Calculated properties

compound  space group  system  method  remark  calculated bandgap energy [eV]  experiment
wurtzite magnesium oxide  -  -  HSE06@PBE  -  5.07  MgO (magnesia, Fm-3m): band gap 7.8 eV
LaNd3Zr4O14  R-3m  -1.5% biaxial strain in the (11-20) plane  GGA-PBEsol  doubtful  0.34  -
cubic perovskite HfSnO3  -  at 6 GPa  PBE0@PBE  -  3.35  -
sphalerite (zinc sulfide)  -  -  r2SCANh  -  3.50  band gap 3.54 eV (β, 300 K)
cubic cadmium sulfide  F-43m  uniaxial strain ∥ [001]: -1.5%  GW (G0W0@PBE)  -  1.89  unstrained CdS (sphalerite, F-43m): band gap 2.42 eV (298 K)
Al2GaAs3  P3m1  +1% biaxial strain parallel to (0001)  HSE06@PBE  -  1.66  -
Sc2GeSb2Se7  P-3m1  -0.75% biaxial strain parallel to (0001)  rev-vdW-DF2  -  0.41  -
CdPSe3  R-3  -2% biaxial strain parallel to (0001)  HSE06@PBE  -  2.25  unstrained CdPSe3 (rhombohedral, R-3): band gap 2.28 eV
VAlTe4  -  sheet  HSE  not the ground state  0.00  -
SnCsClIBr  P4/mmm  uniaxial strain ∥ [100]: +2.4%  GLLB-SC  -  0.75  -
TiAgGe  I4/mmm  on the lattice of HfAgGe  GGA-PBE  -  0.00  -
Co4AlSi  P-6m2  -  GGA-PBE  -  0.00  -